Computed values

Sn2SeTe (R-3m) by PBE → volume 30.9 Å³ per atom